Cu in Fm-3m, Ag_Cu–S_Cu defect pair, 108-site supercell, 2.79 Å apart on lattice sites 2.53 Å apart, no shared host neighbours
functional: r2SCAN
closest S-Cu contact: 2.35 Å
displacement of S from the ideal lattice site: 0.27 Å